First-principles data

LiIn₂PS₂ (space group I4̄m2) | PBEsol (remark: without LO-TO splitting) | highest optical phonon frequency at Γ: 374 cm⁻¹
V₂PdN (space group R3̄m) | PET-OMat-S (machine-learned potential) (remark: without LO-TO splitting) | highest optical phonon frequency at Γ: 631 cm⁻¹